Simulation summary

| Compound | Symmetry | Case | Functional | Calculated bandgap energy [eV] |
|---|---|---|---|---|
| Y<sub>2</sub>Ni<sub>2</sub>SiTe | R3m | -2% isotropic strain within the (0001) plane | DFT (LDA) | 0.28 |